First-principles data

CAM-B3LYP gives Zr substituting for Hf in Hf2Ni2AlSb (Fdd2) (1 in 8) a calculated maximum gap around the Fermi energy of 2.854 eV and a calculated gap between the highest occupied and lowest unoccupied levels of 2.854 eV.